amorphous Ga-Zn-O with Ga:Zn = 1:1, H atom (neighbours Zn at 1.79 Å (which has 4 O), Zn at 1.90 Å (3 O), Zn at 2.21 Å (4 O); nearest O at 2.42 and 2.47 Å) with the most spin in its sphere at interstitial H (charge 0; as H on metal; nearest metals Zn at 1.8 Å, Zn at 1.9 Å, Zn at 2.2 Å, Zn at 2.6 Å and Zn at 2.8 Å); r2SCAN meta-GGA (remark: a learned potential made the glass; the structure isn't a minimum in HSE06; this form is never the stable one in HSE06); s contribution to the local spin moment in the PAW sphere 0.185 electrons
underdense amorphous InGaZnO4 of density 4.75 g/cm³, O atom (neighbours Ga at 1.84 Å (which has 4 O), In at 2.08 Å (5 O), In at 2.13 Å (5 O)), quenched sample no. 4, free of defects, convolved with a 1 eV broadening function, energies calibrated on the observed peak of ZnO; r2SCAN with half a core hole (remark: not checked against measurements; a learned potential made the glass); oxygen K-edge photoabsorption cross section at peak 1 of 3 0.87 Mb; X-ray absorption cross-section σ at the 2nd of 3 O K-edge peaks 0.98 Mb; peak absorption cross section σ_peak at the oxygen K edge (3rd peak out of 3) 0.47 Mb
Mn at the coincidence interface of Ir(111) with β-Si3N4(0001), one solute atom per 1.60 nm², matched at 25:3 surface cells, rotated by 30°, Si3N4 strained by 3.2% and 3.2%; DFT (PBEsol) (remark: the same calculation in r2SCAN missed its lab check; an idealized interface, with no sites tried inside the Si3N4; includes a transfer of charge that parted faces wouldn't have); change in Griffith work of interfacial separation per solute atom (Rice-Wang, negative if embrittling), solute on the Si3N4 fracture surface 0.81 eV
amorphous Al2O3 bearing 7.2 fluorine atoms per square nanometer, Cl atom (bonded to Ti, and to Al of the surface; Cl-Ti 2.66 Å, Cl-surface Al 2.30 Å) of intact adsorbed TiCl4, at a coverage of 0.90/nm²; r2SCAN ΔSCF on r2SCAN+rVV10 geometries (remark: not checked against measurements; one small patch, and a learned potential made the glass; the surface is metastable, as it has a lower form; partly dissociated, with a bond stretched by over 18%; a bond of the surface opens); Cl 2p3/2 binding energy minus that of Cl bonded to Ti in gaseous TiCl4 0.03 eV; initial-state component of the Cl 2p3/2 binding energy shift with respect to Cl bound to Ti in gaseous TiCl4 0.80 eV; screening contribution to the Cl 2p3/2 binding energy shift with respect to Cl bound to Ti in gaseous TiCl4 -0.77 eV
3C-SiC (F-43m), Nb on Si's site, charge +1, no free-carrier scattering; HSE06 (partly with r2SCAN force constants) + T-matrix and Boltzmann transport (remark: the same calculation in r2SCAN missed its lab check on dopants that give free carriers; the defect's scattering is probably a little low; may not be converged in the phonon mesh; from a small supercell, whose images affect the defect strongly); defect concentration giving Δκ_L/κ_L,0 = −10% at 300 K 2e+18 cm^-3; defect concentration giving Δκ_L/κ_L,0 = −50% at 300 K 5.1e+19 cm^-3
TiN (Fm-3m), under a constant hydrostatic pressure of 4 GPa, in tension along [100], other stresses relaxed, stress and strain counted from the hydrostatic state; r2SCAN meta-GGA (remark: past the first instability in r2SCAN); lowest normal-mode frequency of a small supercell at tensile strain ε = 10% (centre-of-mass translations omitted, negative for an unstable mode) -2.26 THz; lowest normal-mode frequency of a small supercell at tensile strain ε = 12.5% (centre-of-mass translations omitted, negative for an unstable mode) -6.35 THz
interstitial C at the interfaces of SiO2 with both polar surfaces of 4H-SiC, 0.6 Å into the amorphous SiO2 from interface 2, the C face, (000-1), of 4H-SiC against SiO2, bonded to 1 C + 2 O at charge +2, bonded to 1 C + 1 H + 1 O + 1 Si at charge -2; HSE06 hybrid DFT (remark: one site in one model); M_tot (spin) for charge state -1 1 μB; shortest interatomic distance from the C atom to a bonded neighbour, O, charge state -1 1.288 angstrom; atomic charge of C in the intrinsic atomic orbital basis, charge state -1 -0.20 e; Hirshfeld spin population of the most spin-polarized atom, C, charge state -1 0.31 μB
decomposition of adsorbed Rh(cyclo[CCHCHCHCH]) to an adsorbed rhodium atom and adsorbed cyclo[CCHCHCHCH] on the RhAl(110) surface terminated by both aluminum and rhodium; harmonic transition-state theory on optB88-vdW//rev-vdW-DF2 (remark: the same calculation in rev-vdW-DF2 missed its lab check on barriers; the saddle has no imaginary mode on a rigid slab); log10 of the forward rate coefficient in s⁻¹ at 200 °C 6.8; log10 of the forward rate coefficient in s⁻¹ at 300 °C 7.9; log10 of the forward rate coefficient in s⁻¹ at 400 °C 8.7; log10 of the reverse rate coefficient in s⁻¹ per surface site at 300 °C, for unit coverages of the reacting species 11.6
cubic CoSi (P2_13), Si_Co; PBEsol + dilute-defect thermodynamics (remark: not checked against measurements); effective formation energy at 300 °C in the stoichiometric crystal 4.01 eV; apparent defect formation energy at 300 °C, 0.2 at.% excess Co 5.36 eV; apparent defect formation energy at 300 °C, 0.2 at.% excess Si 1.31 eV
dissociative electron capture by gaseous ScCl2 to give ScCl⁻ and atomic chlorine; ωB97M-V//ωB97X-D3(BJ) (remark: not checked against measurements); 0 K thermochemical threshold energy 3.87 eV
free pair of neutral sodium and germanium atoms, collision: head-on, energy: CM frame, electronic state: lowest found; scalar-relativistic MP2 (remark: not checked against measurements); minimum internuclear distance at a collision energy of 1000 eV 0.4436 angstrom; minimum internuclear distance at a collision energy of 3000 eV 0.2922 angstrom
Ir(111), with a quarter layer of O in fcc hollows (2×2), C atom (bonded to O and Ir of the surface) of reacted CF (split into CO (with O from the slab, on Ir) and F (on Ir)), coverage 0.98 per nm²; PBEsol ΔSCF on r2SCAN+rVV10 geometries (remark: not checked against measurements; other products may be lower); C 1s binding energy shift relative to C bonded to 4 H in gas-phase CH4, with the work function of the adsorbate-free surface added 0.93 eV
β-Si3N4(0001) surface with 6.0 NH2/nm² and 6.0 NH/nm², reaction N-H* + N-SiH2I* → (N)2SiH2* + HI (later ligand exchange; following N-H* + SiH2I2 → N-SiH2I* + HI; the grafted Si is bonded to one NH of the surface), lateral cell area of 1.50 nm²; transition-state theory on ωB97M-V//r2SCAN+rVV10 with a CCSD(T) cluster correction (remark: r2SCAN+rVV10 missed its lab check on barriers; the products lie above the transition state); log10 of the rate coefficient for crossing the barrier, in s⁻¹, at 100 °C 1.2; log10 of the rate coefficient for crossing the barrier, in s⁻¹, at 200 °C 3.4; log10 of the rate coefficient for crossing the barrier, in s⁻¹, at 300 °C 4.8; log10 of the rate coefficient for crossing the barrier, in s⁻¹, at 400 °C 5.8
freestanding HfO2 membrane with (101) faces and 5 cation layers, derived from the tetragonal P42/nmc polymorph, 1 O removed from each face of the 45 Å² slab cell with 2 Cl added for each one, indexed using cell edges of 3.6, 3.6 and 5.2 Å; r2SCAN+rVV10 (remark: not checked against measurements); interlayer separation Δz between cation planes 1 and 2 (plane 1 at the surface, two-face average) 2.939 angstrom; interlayer separation Δz between cation planes 2 and 3 (plane 1 at the surface, two-face average) 2.936 angstrom
clean 2×1-reconstructed Si(001) surface, band of the Si-O stretch of OH bonded to Si (mixed with the motion of the slab's own bonds; bend of OH bonded to Si; the higher in wavenumber of 2 such; one mode per cell) at the reacting site after the step H2O(g) → OH* + H* (at the two atoms of one dimer (bare Si and bare Si)), A_cell = 2.4 nm²; DFT (PBEsol) (remark: not checked against measurements; the product may have lower forms; rough, from few k-points); in-plane IR intensity per cell (x + y) 110 km/mol
an O vacancy near the interface of amorphous HfO2 on amorphous In2O3, 2.4 Å into the amorphous In2O3 from interface 1, total charge +2, reaction: H in the O vacancy + H on a nearby anion → the vacancy + H2; HSE06 hybrid DFT (remark: one path at one site in one model; an end point may not be fully relaxed; may include a change elsewhere in the stack; not checked against measurements); reverse activation energy 0.26 eV